DFT-HSE06 run on LaNiO4 (P-1), -2% uniaxial strain along [001] finished: volume = 13 Å³ per atom